Simulation summary

We ran r2SCAN on orthorhombic Cr2Ni5Rh (Immm) and found that its ε″ (interband, 0.5 eV) is 110, its ε″ (interband, 0.75 eV) is 61, its ε″ (interband, 1 eV) is 45, its ε″ (interband, 1.25 eV) is 36, its ε″ (interband, 1.5 eV) is 30 and its ε″ (interband, 2 eV) is 26.
We ran r2SCAN on tetragonal Pd2PtAgB (P4/mmm) and found that its ε″ (interband, 3 eV) is 8.1 and its ε″ (interband, 5 eV) is 4.1.
We ran r2SCAN on Mg8IrBi2 (C2/m) and found that its ε″ (interband, 0.5 eV) is 43, its ε″ (interband, 0.75 eV) is 35, its ε″ (interband, 1 eV) is 30, its ε″ (interband, 1.25 eV) is 29, its ε″ (interband, 1.5 eV) is 28 and its ε″ (interband, 2 eV) is 27.
We ran r2SCAN on cubic Ti2WZn (Fm-3m) and found that its ε″ (interband, 0.5 eV) is 39, its ε″ (interband, 0.75 eV) is 19, its ε″ (interband, 1 eV) is 36, its ε″ (interband, 1.25 eV) is 61, its ε″ (interband, 1.5 eV) is 45 and its ε″ (interband, 2 eV) is 24.
We ran r2SCAN on Sr2Ni3CuGe2 (P3m1) and found that its ε″ (interband, 3 eV) is 6.8 and its ε″ (interband, 5 eV) is 4.6.
When orthorhombic Mn3Co (Immm) is calculated with r2SCAN, the ε″ (interband, 0.5 eV) is 40, the ε″ (interband, 0.75 eV) is 27, the ε″ (interband, 1 eV) is 24, the ε″ (interband, 1.25 eV) is 26, the ε″ (interband, 1.5 eV) is 24 and the ε″ (interband, 2 eV) is 24.
We ran r2SCAN on orthorhombic Zr3TlS (Cmcm) and found that its ε″ (interband, 0.5 eV) is 51, its ε″ (interband, 0.75 eV) is 36, its ε″ (interband, 1 eV) is 26, its ε″ (interband, 1.25 eV) is 25, its ε″ (interband, 1.5 eV) is 26 and its ε″ (interband, 2 eV) is 19.
We ran r2SCAN on Ba2Ga4SnGe3 (P-4m2) and found that its ε″ (interband, 0.5 eV) is 29, its ε″ (interband, 0.75 eV) is 22, its ε″ (interband, 1 eV) is 21, its ε″ (interband, 1.25 eV) is 16, its ε″ (interband, 1.5 eV) is 17 and its ε″ (interband, 2 eV) is 20.
When PtSbP (P21/c) is calculated with r2SCAN, the ε″ (interband, 0.5 eV) is 2.8, the ε″ (interband, 0.75 eV) is 2.7, the ε″ (interband, 1 eV) is 3.9, the ε″ (interband, 1.25 eV) is 6.3, the ε″ (interband, 1.5 eV) is 14 and the ε″ (interband, 2 eV) is 24.
We ran r2SCAN on hexagonal Sc3AgAl3Si2 (P-62m) and found that its ε″ (interband, 0.5 eV) is 44, its ε″ (interband, 0.75 eV) is 29, its ε″ (interband, 1 eV) is 33, its ε″ (interband, 1.25 eV) is 26, its ε″ (interband, 1.5 eV) is 25 and its ε″ (interband, 2 eV) is 22.
When rhombohedral Hf2V3Ru (R-3m) is calculated with r2SCAN, the ε″ (interband, 0.5 eV) is 75, the ε″ (interband, 0.75 eV) is 60, the ε″ (interband, 1 eV) is 40, the ε″ (interband, 1.25 eV) is 40, the ε″ (interband, 1.5 eV) is 46 and the ε″ (interband, 2 eV) is 37.
We ran r2SCAN on tetragonal Ni4RhAl5 (P4/mmm) and found that its ε″ (interband, 3 eV) is 11 and its ε″ (interband, 5 eV) is 9.4.
We ran r2SCAN on hexagonal manganese monogermanide (P6/mmm) and found that its ε″ (interband, 0.5 eV) is 24, its ε″ (interband, 0.75 eV) is 18, its ε″ (interband, 1 eV) is 17, its ε″ (interband, 1.25 eV) is 20, its ε″ (interband, 1.5 eV) is 20 and its ε″ (interband, 2 eV) is 22.
When tetragonal Mg5CuGa4 (P4/mmm) is calculated with r2SCAN, the ε″ (interband, 0.5 eV) is 107, the ε″ (interband, 0.75 eV) is 61, the ε″ (interband, 1 eV) is 49, the ε″ (interband, 1.25 eV) is 21, the ε″ (interband, 1.5 eV) is 13 and the ε″ (interband, 2 eV) is 9.9.
When monoclinic AgGa5Al4 (C2/m) is calculated with r2SCAN, the ε″ (interband, 3 eV) is 13 and the ε″ (interband, 5 eV) is 2.5.
We ran r2SCAN on LaNi2Ga2 (I4/mmm) and found that its ε″ (interband, 3 eV) is 12 and its ε″ (interband, 5 eV) is 8.5.
When hexagonal YbAgSn (P-6m2) is calculated with r2SCAN, the ε″ (interband, 0.5 eV) is 19, the ε″ (interband, 0.75 eV) is 40, the ε″ (interband, 1 eV) is 23, the ε″ (interband, 1.25 eV) is 18, the ε″ (interband, 1.5 eV) is 25 and the ε″ (interband, 2 eV) is 23.
We ran r2SCAN on cubic Laves phase NaPt2 and found that its ε″ (interband, 3 eV) is 9.2 and its ε″ (interband, 5 eV) is 3.4.
We ran r2SCAN on Co3Pd (I4/mmm) and found that its ε″ (interband, 3 eV) is 13 and its ε″ (interband, 5 eV) is 6.6.
When Sc4Ni2RhCu (R-3m) is calculated with r2SCAN, the ε″ (interband, 0.5 eV) is 80, the ε″ (interband, 0.75 eV) is 37, the ε″ (interband, 1 eV) is 21, the ε″ (interband, 1.25 eV) is 14, the ε″ (interband, 1.5 eV) is 11 and the ε″ (interband, 2 eV) is 7.4.
We ran r2SCAN on tetragonal Ca2Zn3Ga4Si (P-4m2) and found that its ε″ (interband, 0.5 eV) is 28, its ε″ (interband, 0.75 eV) is 28, its ε″ (interband, 1 eV) is 24, its ε″ (interband, 1.25 eV) is 16, its ε″ (interband, 1.5 eV) is 20 and its ε″ (interband, 2 eV) is 24.
We ran r2SCAN on tetragonal CoRhPt2 (P4mm) and found that its ε″ (interband, 0.5 eV) is 109, its ε″ (interband, 0.75 eV) is 75, its ε″ (interband, 1 eV) is 59, its ε″ (interband, 1.25 eV) is 49, its ε″ (interband, 1.5 eV) is 41 and its ε″ (interband, 2 eV) is 24.
We ran r2SCAN on Y6CO3N2 (C2/m) and found that its ε″ (interband, 0.5 eV) is 1.9, its ε″ (interband, 0.75 eV) is 0.51, its ε″ (interband, 1 eV) is 0.25, its ε″ (interband, 1.25 eV) is 0.18, its ε″ (interband, 1.5 eV) is 0.23 and its ε″ (interband, 2 eV) is 0.39.
We ran r2SCAN on orthorhombic VRhIrPt (Pmmm) and found that its ε″ (interband, 3 eV) is 27 and its ε″ (interband, 5 eV) is 6.4.
We ran r2SCAN on YPt2Sn (P63/mmc) and found that its ε″ (interband, 3 eV) is 10 and its ε″ (interband, 5 eV) is 9.2.
We ran r2SCAN on tetragonal Y2HfRh5B2 (P4/mbm) and found that its ε″ (interband, 0.5 eV) is 63, its ε″ (interband, 0.75 eV) is 50, its ε″ (interband, 1 eV) is 30, its ε″ (interband, 1.25 eV) is 23, its ε″ (interband, 1.5 eV) is 18 and its ε″ (interband, 2 eV) is 15.
We ran r2SCAN on tetragonal BaMg6Ge2 (P4/mmm) and found that its ε″ (interband, 3 eV) is 10 and its ε″ (interband, 5 eV) is 2.6.
When tetragonal GdNiBC (P4/nmm) is calculated with r2SCAN, the ε″ (interband, 3 eV) is 10 and the ε″ (interband, 5 eV) is 5.8.
We ran r2SCAN on tetragonal CaIr4P3 (P4/mmm) and found that its ε″ (interband, 0.5 eV) is 18, its ε″ (interband, 0.75 eV) is 15, its ε″ (interband, 1 eV) is 14, its ε″ (interband, 1.25 eV) is 15, its ε″ (interband, 1.5 eV) is 24 and its ε″ (interband, 2 eV) is 20.
We ran r2SCAN on Sc2SiS (Cmcm) and found that its ε″ (interband, 3 eV) is 9.4 and its ε″ (interband, 5 eV) is 8.0.
When tetragonal Rh2VSn (I4/mmm) is calculated with r2SCAN, the ε″ (interband, 3 eV) is 23 and the ε″ (interband, 5 eV) is 9.0.
We ran r2SCAN on tetragonal TiTaPd2 (P4/mmm) and found that its ε″ (interband, 3 eV) is 12 and its ε″ (interband, 5 eV) is 12.